Calculations on Ca2Si3 [Cmcm] with r²SCAN yield a wavelength of the dip in reflectivity of 530 nm and a minimum reflectance of the dip of 22 %.
Calculations on SrZnAl [C2/m] with r²SCAN yield a wavelength of the dip in reflectivity of 440 nm and a minimum reflectance of the dip of 53 %.
With r²SCAN, we obtain for orthorhombic BaCaSi4 [No. 55] a wavelength of the dip in reflectivity of 420 nm and a minimum reflectance of the dip of 35 %.
With r²SCAN, we obtain for D022 VPt3 [I4/mmm] a wavelength of the dip in reflectivity of 630 nm and a minimum reflectance of the dip of 61 %.
With r²SCAN, we obtain for tetragonal CoIn2Pd [No. 123] a wavelength of the dip in reflectivity of 690 nm and a minimum reflectance of the dip of 41 %.
Calculations on orthorhombic C3ScTa2 [No. 71] with r²SCAN yield a wavelength of the dip in reflectivity of 660 nm and a minimum reflectance of the dip of 30 %.
With r²SCAN, we obtain for orthorhombic IrSc3 [No. 63] a wavelength of the dip in reflectivity of 400 nm and a minimum reflectance of the dip of 38 %.
Calculations on tetragonal AlBaMgZn2 [No. 107] with r²SCAN yield a wavelength of the dip in reflectivity of 470 nm and a minimum reflectance of the dip of 52 %.
With r²SCAN, we obtain for Ti5WC6 [C2/m] a wavelength of the dip in reflectivity of 740 nm and a minimum reflectance of the dip of 36 %.
With r²SCAN, we obtain for KRhPaS3 [Cmcm] a wavelength of the dip in reflectivity of 480 nm and a minimum reflectance of the dip of 25 %.
Calculations on tetragonal FeGe4Ni [No. 140] with r²SCAN yield a wavelength of the dip in reflectivity of 470 nm and a minimum reflectance of the dip of 53 %.
With r²SCAN, we obtain for rhombohedral InMg2Y2 [No. 166] a wavelength of the dip in reflectivity of 460 nm and a minimum reflectance of the dip of 43 %.
Calculations on tetragonal Ga4TaZn2 [No. 139] with r²SCAN yield a wavelength of the dip in reflectivity of 620 nm and a minimum reflectance of the dip of 38 %.
With r²SCAN, we obtain for tetragonal NS4Sc5 [No. 87] a wavelength of the dip in reflectivity of 420 nm and a minimum reflectance of the dip of 9 %.
With r²SCAN, we obtain for tetragonal Cr2N [No. 141] a wavelength of the dip in reflectivity of 410 nm and a minimum reflectance of the dip of 39 %.
Calculations on hexagonal In3Mg3Ni2Rh [No. 189] with r²SCAN yield a wavelength of the dip in reflectivity of 460 nm and a minimum reflectance of the dip of 48 %.
Calculations on tetragonal BaGaIn2Mg [No. 119] with r²SCAN yield a wavelength of the dip in reflectivity of 510 nm and a minimum reflectance of the dip of 57 %.
Calculations on cubic Ni5S8 [No. 216] with r²SCAN yield a wavelength of the dip in reflectivity of 510 nm and a minimum reflectance of the dip of 44 %.
Calculations on LaAu2GaAl4 [P4/nmm] with r²SCAN yield a wavelength of the dip in reflectivity of 690 nm and a minimum reflectance of the dip of 46 %.
With r²SCAN, we obtain for hexagonal DyMgPd [No. 189] a wavelength of the dip in reflectivity of 400 nm and a minimum reflectance of the dip of 39 %.
Calculations on hexagonal MgRh6Sb4 [No. 187] with r²SCAN yield a wavelength of the dip in reflectivity of 600 nm and a minimum reflectance of the dip of 46 %.
With r²SCAN, we obtain for tetragonal Ba2Ge4RhZn3 [No. 115] a wavelength of the dip in reflectivity of 620 nm and a minimum reflectance of the dip of 52 %.
Calculations on tetragonal Cd4InSr5 [No. 123] with r²SCAN yield a wavelength of the dip in reflectivity of 710 nm and a minimum reflectance of the dip of 54 %.
With r²SCAN, we obtain for cubic Ca6Mg2P [No. 225] a wavelength of the dip in reflectivity of 540 nm and a minimum reflectance of the dip of 38 %.
With r²SCAN, we obtain for tetragonal Au3Ba2CuSn4 [No. 115] a wavelength of the dip in reflectivity of 470 nm and a minimum reflectance of the dip of 46 %.
With r²SCAN, we obtain for BaCu3Al2 [Cmcm] a wavelength of the dip in reflectivity of 460 nm and a minimum reflectance of the dip of 49 %.
With r²SCAN, we obtain for tetragonal Al8Co4Mg [No. 139] a wavelength of the dip in reflectivity of 550 nm and a minimum reflectance of the dip of 41 %.
With r²SCAN, we obtain for tetragonal Au12Pd3Pt [No. 123] a wavelength of the dip in reflectivity of 520 nm and a minimum reflectance of the dip of 49 %.
Calculations on tetragonal CoGa2Ni [No. 123] with r²SCAN yield a wavelength of the dip in reflectivity of 560 nm and a minimum reflectance of the dip of 38 %.
Calculations on tetragonal B2GeRu5Y2 [No. 127] with r²SCAN yield a wavelength of the dip in reflectivity of 520 nm and a minimum reflectance of the dip of 40 %.
Calculations on BaPt2SbAs [P21/m] with r²SCAN yield a wavelength of the dip in reflectivity of 460 nm and a minimum reflectance of the dip of 31 %.
With r2SCAN+rVV10, we obtain for cubic AsSr4 [No. 221] a wavelength of the dip in reflectivity of 600 nm and a minimum reflectance of the dip of 31 %.